4H-carborundum, Re substituting for C, substitutional 2a site bonded to 4 Si, mean bond length at the site 1.89 Å, chemical-potential limit that minimises the formation energy, μ_Re − μ_Re(elemental) = -0.12 eV, μ_C − μ_C(elemental) = 0 eV
functional: r2SCAN with HSE06 band edges
remark: not converged with the cell's size; not checked against measurements
formation energy in the +2 charge state with the Fermi level at the valence band maximum: 5.60 eV
formation energy in the +1 charge state with the Fermi level at the valence band maximum: 6.50 eV
formation energy in the 0 charge state with the Fermi level at the valence band maximum: 8.43 eV
formation energy in the -1 charge state with the Fermi level at the valence band maximum: 10.96 eV
defect formation energy at mid-gap: 8.07 eV